r2SCAN+rVV10 predicts that Mg5SeS4 (I4/mmm, no. 139) has a G of 56 GPa and an elastic modulus of 136 GPa.

r2SCAN meta-GGA predicts that Sc5SbSe5 (C2/m) has a G of 46 GPa and an elastic modulus of 113 GPa.